{"formula": "Cu2CoO4", "sg": "C2/m", "xc": "r2SCAN", "shear modulus [GPa]": 54, "Young's modulus [GPa]": 146}
{"formula": "TaVNi", "sg": "Amm2", "xc": "the RPA on formation and cohesion (on r2SCAN's orbitals)", "formation energy by the RPA [eV per atom]": -0.184}